When the Ca-Pt-Ga-Sn compound CaPt₂GaSn in P4/nmm, no. 129 is calculated with MACE-MPA-0 (machine-learned potential), the volume is 21.2 Å³/atom.

We ran DFT (PBEsol) on Cd₇SSe₅Te in R3m, no. 160 and found that its average DOS within approximately ±0.4 eV of the Fermi level is 0.213 states/eV per atom.

When Pt₂Se₃TaTe₃ in Cm, no. 8 (at 4 GPa) is calculated with HSE06+D3(BJ), the volume is 21.3 Å³/atom.

We ran MACE-MPA-0 (machine-learned potential) on the Mn-Fe-Co-Ni compound MnFe₄Co₂Ni in I4/mmm, no. 139 (remark: without LO-TO splitting) and found that its highest phonon wavenumber at q = 0 (without LO–TO splitting) is 274 1/cm.

When Be₃Hg₄Se₂Te₅ in R3m, no. 160 is calculated with DFT (r2SCAN), the heat of formation is -0.25 eV/atom.

When Ga₃SSbTe₅ in R3m, no. 160 is calculated with r2SCAN+D3(BJ), the average DOS within approximately ±0.2 eV of the Fermi level is 0.291 states/eV per atom.

We ran PET-OMat-S (machine-learned potential) on Ba₂MgO₆Se in Fm-3m, no. 225 and found that its volume is 13.2 Å³/atom.

When chalcopyrite AGSe (applied [110]–[001] shear of +1.5%) is calculated with DFT-LDA, the theoretical direct band gap is 0.247 eV. Experimentally, unstrained AgGaSe2 (chalcopyrite, I-42d) has a band gap of 1.8 eV (298 K, direct).

When the Ca-Al-Bi compound CaAl₂Bi₂ in P6₃/mmc, no. 194 is calculated with HSE12, the theoretical E_gap is 0.29 eV.

We ran rev-vdW-DF2 on BrCl₃O₄Pb₄Sr₂ in P1, no. 1 and found that its conduction-band effective mass is 0.55 mₑ.

We ran MACE-MPA-0 (machine-learned potential) on MgHfO₃ (magnesium hafnate) in P4mm, no. 99 (remark: doubtful: it relaxed to a cell whose proportions differ from the given one's by over 8%; without LO-TO splitting) and found that its highest phonon wavenumber at q = 0 (without LO–TO splitting) is 692 1/cm.

When the Mn-Fe-Ni compound MnFe₆Ni₇ in P4/mmm, no. 123 is calculated with MEAM (force field), the modulus of rigidity (Hill average) is 69.63 GPa, the Young's modulus (Voigt–Reuss–Hill average) is 184.6 GPa, the elastic tensor component C11 is 325.5 GPa, the elastic tensor component C12 is 87.87 GPa, the elastic tensor component C13 is 113.0 GPa and the elastic tensor component C33 is 311.8 GPa.

When the scandium titanium tin nitride Sc₃TiSn₂N₂ in P3m1, no. 156 (+1.6% equibiaxial strain in (0001)) is calculated with DFT (PBEsol), the theoretical E_gap is 0.00 eV.

When Al₄As₃In₂Sb₃ in P3m1, no. 156 (using the Ga₂Al₄Sb₃As₃ cell parameters) is calculated with hybrid DFT (HSE06), the theoretical E_gap is 0.43 eV.

When Cr₄GaSe₄Te₄ in F-43m, no. 216 (using the Mo₄GaTe₄Se₄ cell parameters) is calculated with MS1, the magnetic moment per atom is 0.85 Bohr magnetons per atom.

When the Nb-Rh-Zn compound NbRh₂Zn in I4/mmm, no. 139 is calculated with DFT (PBEsol) (remark: without LO-TO splitting), the highest phonon wavenumber at q = 0 (without LO–TO splitting) is 218 1/cm.